DFT results

Crystal	Space group	System	Method	Strain normal to the (11-20) plane [%]
Sn₃Ge₃Si₂	P3m1	(11-20) biaxial strain, ε = -0.5%	PBEsol	0.333
zirconium aluminum carbide (Zr₃Al₃C₅)	P6₃/mmc	(11-20) biaxial strain, ε = -2.4%	PBEsol	1.334
MgPbSSe	R3m	-2.4% biaxial strain in the (11-20) plane	PBE	2.174
HgMg₃S₂Se₂	P3m1	(11-20) biaxial strain, ε = -2%	r2SCAN	2.245
Sn	P63/mmc	+1.6% biaxial strain in the (11-20) plane	PBEsol	-1.118
GaNbC2	P63mc	+1.5% biaxial strain in the (11-20) plane	PBEsol	-1.327
magnesium cadmium zinc selenide (Mg₂CdZn₃Se₆)	P3m1	(11-20) biaxial strain, ε = -0.5%	PBEsol	0.508
Pd₂SeTe	P-6m2	(11-20) biaxial strain, ε = -1%	PBE	1.513
zirconium molybdenum nitride (ZrMoN₂)	P-3m1	(11-20) biaxial strain, ε = +1.5%	PBE	-0.988
VNbCN	P3m1	+1.5% biaxial strain in the (11-20) plane	PBE	-0.877
hafnium nickel antimonide (HfNi₂Sb)	P6₃/mmc	(11-20) biaxial strain, ε = -1.5%	PBE	1.451
gallium aluminum phosphide (GaAlP₂)	P3m1	(11-20) biaxial strain, ε = -2.4%	PBE	1.593
barium platinum gold arsenide (Ba₂PtAuAs₂)	P-6m2	(11-20) biaxial strain, ε = +1.5%	PBE	-1.193
intermetallic YNi₂Al₃	P6/mmm	(11-20) biaxial strain, ε = -1.5%	PBEsol	1.098
cesium rhodium copper carbide (Cs₄RhCuC₄)	P-3m1	(11-20) biaxial strain, ε = +3%	PBEsol	-2.140
ScIn2YN4	P3m1	+3% biaxial strain in the (11-20) plane	r2SCAN	-2.811